Computed values

zinc-blende GaAs [F-43m], Si on Ga's site next to a vacancy of Ga, charge 0, spin 1, about C1 symmetry, nucleus: As with 3 Ga at 2.43 to 2.46 Å, 3.66 Å from the atom with the most spin / PBEsol on HSE06 geometries (remark: the ground state is unsure; rough, as it's sensitive to the k-mesh; the isotropic part lacks core polarization; in a test radical the isotropic part was over 25% off the all-electron value) / ⁷⁵As isotropic hfcc: 54.8 MHz / b(⁷⁵As) (anisotropic hf term, A∥ = a + 2b): 6.08 MHz
interstitial-type O defect near the boundary of non-crystalline ZrO₂ on non-crystalline Al₂O₃, a-ZrO₂, 2.7 Å from interface 1, neighbours 1 Al + 1 O at q = +2, 3 Al at q = -2, E_F = VBM of a-ZrO₂, μ from the O₂ molecule / HSE06 (remark: one site in one model; includes a wider rearrangement of the stack; the defect moves or rebonds away from this site; its depth differs with its charge; not checked against measurements) / defect formation energy in charge state +2: -0.53 eV / defect formation energy in charge state +1: -0.12 eV
TiSi₂ [Fddd], unsupported (111) film with a thickness of 1.24 nm, made, a<b<c axis convention, 20 atomic layers, both sides ending in Si with the cut 0.28 Å above the next Si layer, ordered layer of adsorbed F (4.4 atoms/nm²) on the top surface, evaluated at 300 K for current along [11̄0] / RPBE on rescaled r2SCAN geometries (remark: not checked against measurements) / width-normalised Sharvin conductance G_Sh/W: 6.75 G₀/nm / ballistic Landauer conductance per cross-sectional area G/A: 0.418 ×10¹⁵ S/m² / bulk-normalized ballistic conductance per area: 0.681 / fraction of bulk conductivity at the same constant scattering time: 0.300
a shorted capacitor of polar (Pca21) Hf0.5Zr0.5O2 (001) between Ti-ended TiN(111) electrodes, 10 cation planes thick, ordered alloy, rock-salt TiN strained to fit the film, abrupt single-domain model, polarization counted from cubic fluorite / RPBE on r2SCAN+rVV10 geometries (remark: not checked against measurements; the film became distorted at an interface) / through-thickness electric field in the film (positive along P, negative against it): -1.9 MV/cm
hydroxylated α-Al₂O₃(0001) with a bridging OH density of 15.3 nm⁻², band of the skeletal bend at CH bonded to two C and Ru (mixed with the antisymmetric Ru-C stretch of CH bonded to two C and Ru; one mode per cell) at the reacting site after the step O-H* + Ru(EtCp)2 → O-Ru(EtCp)* + EtCpH, 1.4 nm² per periodic cell / rev-vdW-DF2 (remark: such values missed their lab check in r2SCAN+rVV10; the product may have lower forms) / harmonic vibrational wavenumber ν̃: 558 cm^-1
amorphous oxide of In and Ga in the atomic ratio 1:2, In atom (bonded to 5 O; 3.45 Å from the defect) at an O vacancy (charge 0; the missing O was bonded to 2 In and 2 Ga; nearest metals In at 1.8 Å, Ga at 2.1 Å, Ga at 2.1 Å, In at 2.6 Å and Ga at 3.3 Å) / r2SCAN (remark: such values missed their lab check, which had only other elements; a learned potential made the glass) / indium-115 quadrupolar coupling C_Q: 230 MHz / electric field gradient asymmetry parameter: 0.68
formation of SiH₂N(CH₃)₂* and H* from SiH₃N(CH₃)₂* on the Ni/Si-terminated NiSi(111) slab with Ni preadsorbed at an areal density of 7.8 nm⁻², slab cell with a surface area of 1.16 nm² / rev-vdW-DF2 (remark: this method missed its lab check on clean surfaces' barriers) / TS energy vs. gas-phase reactant: -2.33 eV
cubic (zinc-blende) ZnS(110) with H₂S adsorbed two-thirds molecularly and one-third dissociatively as SH and H, at one molecule per surface Zn site, band of the S-H stretch of weakly hydrogen-bonded SH bonded to three Zn (one mode per cell) at the reacting site after the step S-H* + HfCl4 → S-HfCl3* + HCl, 1.2 nm² per periodic cell / PBEsol (remark: the product may have lower forms) / harmonic vibrational wavenumber ν̃: 2218 cm^-1
SiO₂/Si₀.₇₅Ge₀.₂₅(001) interface with the Si₀.₇₅Ge₀.₂₅ strained to Si, Si dangling bond (backed by two Si and one Ge, a model of the Pb1 centre) near the interface, 1.0 Å into the Si0.75Ge0.25 from interface 1, total charge 0, reaction: Si-H + HCl → Si-Cl + H2 / HISS + transition-state theory with a kT/h prefactor (remark: one path at one site in one model; not checked against measurements) / log10(k_f/s⁻¹) with zero-point energy correction at 125 °C: -3.6 / log10(k_f/s⁻¹) with zero-point energy correction at 400 °C: 3.4 / decadic logarithm of the ZPVE-corrected rate constant of the reverse reaction in s⁻¹ at 125 °C: 0.1 / decadic logarithm of the ZPVE-corrected rate constant of the reverse reaction in s⁻¹ at 400 °C: 5.6
reaction Rh(acac)(CO)2(g) + 9/2 chd(g) → Rh(s) + 9/2 C6H6(g) + 4 CO(g) + 2 H2(g) + 3 CH4(g), acac: acetylacetonate, chd: 1,3-cyclohexadiene / ωB97M-V with measured sublimation enthalpies (remark: this method missed its lab check) / enthalpy change of the reaction at 298 K: -1.69 eV
amorphous oxide of Ga and Zn in the atomic ratio 1:5, O atom (neighbours Zn at 1.92 Å (which has 4 O), Zn at 1.92 Å (3 O), Zn at 1.99 Å (4 O), Zn at 2.08 Å (4 O)), quenched structure 5, no defects, broadening of 1 eV, energy axis shifted so the ZnO peak matches experiment / r2SCAN with a full core hole (remark: such values missed their lab check; a learned potential made the glass) / X-ray absorption onset E_onset at the O K edge (0.25 Mb criterion): 532.18 eV / centre of gravity of the oxygen K-edge X-ray absorption spectrum over 528–548 eV: 538.59 eV / energy of the absorption maximum in the single-peaked O K-edge spectrum: 537.4 eV
hexagonal BN, nearest-neighbor B_{N}–B_{N} pair, experimental lattice constants, q = 0 / r2SCAN / q_Bader(B) for one atom 0.9 Å from the defect center (lower of 2 distinct values at this distance): -0.02 e / Bader charge of one B atom 0.9 Å from the defect center (higher value of the 2 types at that distance): 0.06 e / net atomic charge from Bader analysis for one B atom 1.3 Å from the center of the defect: -0.04 e / q_Bader(B) for one atom 2.0 Å from the defect center (lower of 2 distinct values at this distance): 1.67 e / Bader charge of one B atom 2.0 Å from the defect center (higher value of the 2 types at that distance): 1.76 e / net atomic charge from Bader analysis for one N atom 2.4 Å from the center of the defect: -2.23 e
amorphous oxide of In and Zn in the atomic ratio 1:5, Zn atom (neighbours O at 1.96, 1.97 and 1.97 Å; H at 1.63 Å; nearest metal Zn at 2.86 Å; 1.63 Å from the defect) at interstitial H (charge -1; as H on metal; nearest metals Zn at 1.6 Å, In at 1.9 Å, Zn at 2.2 Å, Zn at 3.1 Å and In at 3.2 Å) / LAK ΔSCF on r2SCAN geometries (remark: not checked against measurements; a learned potential made the glass; usually not the lowest form at this charge; includes a lasting rearrangement of the glass; without the cell's charged background, about 0.2 eV higher per unit of positive charge) / ΔBE(Zn 2p) relative to the Zn mean in the defect-free film: 0.38 eV
clean TiN(100) surface, Cl atom (in Cl3Si; bonded to Si, and to Ti of the surface; one of 4 alike) of the adsorbed product of the step Si2Cl6 → SiCl3* + SiCl3* (SiCl3 = trichlorosilyl), adsorption density 0.86 nm⁻² / PBEsol ΔSCF on r2SCAN+rVV10 geometries (remark: not checked against measurements; the product may have lower forms) / Cl 2p3/2 BE shift (after adding the work function of the surface without adsorbates, reference: Cl attached to Si in Si₂Cl₆ vapor): -3.74 eV
surface reaction H₂O* → OH* + H* over η2-CuAl(001) (Al/Cu termination, b < c < a setting) / RPBE//rev-vdW-DF2 / activation energy (E_a) relative to the adsorbed reactant state: 0.52 eV / TS energy vs. gas-phase reactant: 0.10 eV
Ir(111), with a quarter layer of O in fcc hollows (2×2), band of the C-C stretch of CH bonded to two C and Ru (mixed with the bend of CH bonded to two C and Ru; C-C stretch of CH2 bonded to two C; the 3rd highest in wavenumber of 4 such; one mode per cell) at the reacting site after the step Ru(EtCp)2 → C14H17Ru* + H* (Ru(EtCp)2 dissociates at a C-H bond of an ethyl's CH3), 1.0 nm² cell / r2SCAN+rVV10 (remark: the product may have lower forms) / mean bond length ⟨r⟩ of the stretching bonds: 1.429 Å / bond-projected interatomic force constant in Cartesian coordinates: 27.8 eV/Å² / proportion of the band due to the named motion: 35 %